First-principles data

thorium monocarbide, (001)-oriented slab, about 8 Å thick, with zirconium in place of the outermost thorium / DFT (r2SCAN) / density of electronic states g(E) within roughly 0.2 eV on either side of the Fermi level: 0.426 states/eV per atom
(110) Mg<sub>2</sub>NiAg surface in Fm-3m, film thickness 6.7 Å / HLE17 / density of electronic states g(E) within roughly 0.2 eV on either side of the Fermi level: 0.419 states/eV per atom
(10-10) CaHgSn surface in P6<sub>3</sub>mc, film thickness 12.5 Å / BEEF-vdW / density of electronic states g(E) within roughly 0.2 eV on either side of the Fermi level: 0.433 states/eV per atom
(100) VW<sub>8</sub> surface in I4/mmm, film thickness 18.8 Å / hybrid DFT (HSE06) / density of electronic states g(E) within roughly 0.2 eV on either side of the Fermi level: 0.441 states/eV per atom
MgIn6Sn2 in P-3m1 / DFT (r2SCAN) (remark: doubtful) / density of electronic states g(E) within roughly 0.2 eV on either side of the Fermi level: 0.334 states/eV per atom
(001) Pd<sub>8</sub>AuSn<sub>2</sub> surface in Immm, film thickness 17.9 Å / hybrid DFT (HSE06) / density of electronic states g(E) within roughly 0.2 eV on either side of the Fermi level: 0.299 states/eV per atom
(100) IrSn<sub>4</sub> surface in P4/nbm, film thickness 6.3 Å / HSEsol / density of electronic states g(E) within roughly 0.2 eV on either side of the Fermi level: 0.461 states/eV per atom
Mg5Rh6Sn in Cmmm, (010) surface, 19.7 Å film / r2SCAN+D3(BJ) (remark: doubtful) / density of electronic states g(E) within roughly 0.2 eV on either side of the Fermi level: 0.449 states/eV per atom
Ti5Ru3 in P4/mmm, (110) surface, 10.8 Å film / HISS / density of electronic states g(E) within roughly 0.2 eV on either side of the Fermi level: 0.490 states/eV per atom
TaPd3 in P63/mmc, (10-10) surface, 14.2 Å film / HSE03 / density of electronic states g(E) within roughly 0.2 eV on either side of the Fermi level: 0.465 states/eV per atom
TaNbMoP<sub>3</sub> in Amm2 / DFT-PBEsol / density of electronic states g(E) within roughly 0.2 eV on either side of the Fermi level: 0.316 states/eV per atom / Voigt–Reuss–Hill shear modulus: 136.9 GPa / isotropic Young's modulus in the Voigt–Reuss–Hill (VRH) scheme: 339.4 GPa / VRH Poisson's ratio: 0.239 / longitudinal sound speed in the polycrystalline material: 6.850 km s⁻¹ / transverse acoustic velocity v<sub>T</sub> in polycrystalline form: 4.012 km s⁻¹
(010) Au<sub>7</sub>Zn<sub>2</sub>Ga<sub>2</sub> surface in Imm2, film thickness 18.5 Å / r2SCAN+SOC / density of electronic states g(E) within roughly 0.2 eV on either side of the Fermi level: 0.275 states/eV per atom
aluminum diboride, (10-11)-oriented slab, about 10 Å thick, with titanium in place of the outermost aluminum / DFT (LDA) / density of electronic states g(E) within roughly 0.2 eV on either side of the Fermi level: 0.419 states/eV per atom
Pt<sub>5</sub>Cu in C2/m / optB88-vdW / density of electronic states g(E) within roughly 0.2 eV on either side of the Fermi level: 1.177 states/eV per atom
(11-20) BaPdCuGa surface in R3m, film thickness 8.7 Å / TM / density of electronic states g(E) within roughly 0.2 eV on either side of the Fermi level: 0.684 states/eV per atom
TiTaW2 in Imm2, (010) surface, 6.8 Å film / DFT-PBEsol / density of electronic states g(E) within roughly 0.2 eV on either side of the Fermi level: 1.133 states/eV per atom